Simulation summary

[DFT (PBEsol)] Si(100)-(2×1)-H phase with all dimers doubly occupied as H–Si–Si–H, band of the antisymmetric N-C stretch of CH3 bonded to N (mixed with the rock of CH3 bonded to N; 2 modes per cell) at the reacting site after the step Si-H* + HfCp(NMe2)3 → Si-Hf(C5H5)(NMe2)2* + HNMe2, cell covering 1.2 square nanometres (remark: not checked against measurements; the product may have lower forms): per-cell infrared absorption intensity for light polarized normal to the surface = 8.4 km/mol